{"compound": "(1 1 0)-oriented intermetallic CaYAuSn surface", "space_group": "#216", "system": "thickness t = 7.8 Å", "method": "optB88-vdW", "remark": "doubtful", "electronic density of states near the Fermi level (within about 0.2 eV) [states/eV per atom]": 0.406}
{"compound": "Sb4TeSe3Br4", "space_group": "P3m1", "method": "r²SCAN+D3(BJ)", "direction-averaged hole mass mh (harmonic mean) [m_0]": 0.856, "Voigt–Reuss–Hill shear modulus [GPa]": 11.30, "Hill Young's modulus EH [GPa]": 28.77, "elastic modulus C11 [GPa]": 50.46, "elastic modulus C12 [GPa]": 16.21, "elastic modulus C13 [GPa]": 11.06}
{"compound": "6R-TaSe2", "system": "point defect Cu_Ta (site 1 of 2), 1/8 substitution", "method": "rVV10", "remark": "doubtful: the cells may differ in a second way, such as a distortion that only some of them made, so their differences needn't come from the stated change", "electronic density of states near the Fermi level (within about 0.4 eV) [states/eV per atom]": 0.577}
{"compound": "Hf6Sb2As", "system": "(10-10) slab, ~13 Å thick, indexed on the ordered crystal's axes", "method": "DFT (r2SCAN)", "E_vac − EF [eV]": 4.03}
{"compound": "intermetallic BaSn3", "space_group": "#139", "method": "r²SCAN+SOC", "remark": "doubtful: it includes the strain energy of another functional's geometry", "formation energy per atom [eV/atom]": -0.47, "observed": "BaSn3 (P63/mmc): formation enthalpy -46.5 kcal/mol (298 K)"}
{"compound": "H2MnOCl2", "space_group": "#62", "system": "point defect P_O, dopant: P, 25%", "method": "HLE17", "remark": "doubtful: the cell's symmetry or starting geometry may have kept it from a lower structure", "total spin moment per cell [μ_B]": 20.99, "largest on-site spin moment [μ_B]": 4.639}
{"compound": "magnesium gold copper oxide (MgAuCuO4)", "space_group": "#74", "method": "hybrid DFT (HSE06)", "calculated HOMO-LUMO energy gap ΔEHL [eV]": 1.434}
{"compound": "intermetallic V3Cr5", "space_group": "#65", "method": "HISS", "remark": "doubtful: it relaxed to a cell whose proportions differ from the given one's by over 8%", "electronic density of states near the Fermi level (within about 0.4 eV) [states/eV per atom]": 0.495}
{"compound": "Zr5Ge3", "space_group": "P63/mcm", "system": "Ti substituting for Zr (15-fold site), 1 in 20", "method": "DFT (r2SCAN)", "unit cell dimension a [Å]": 8.064, "c-axis length [Å]": 5.610, "⟨dNN⟩ (dopant site, 15-fold coordination) [Å]": 3.231, "change in average atomic volume [%]": -0.739}
{"compound": "Sc8CS4", "space_group": "R-3m", "system": "neutral C interstitial, 26-atom cell", "method": "hybrid DFT (HSE06)", "electronic density of states near the Fermi level (within about 0.4 eV) [states/eV per atom]": 0.356}
{"compound": "thorium iron silicide (ThFe2Si2)", "space_group": "#139", "system": "(1 0 0) slab, thickness t = 6.0 Å", "method": "DFT (r2SCAN)", "electronic density of states near the Fermi level (within about 0.2 eV) [states/eV per atom]": 0.713, "spin polarisation near the Fermi level [%]": -55.82, "largest on-site spin moment [μ_B]": 2.031}
{"compound": "(1 0 0)-oriented intermetallic BaMg2AgZn surface", "space_group": "#107", "system": "thickness t = 6.8 Å", "method": "PET-MAD-S 1.6 (machine-learned potential)", "surface energy per unit area [J m-2]": 0.71}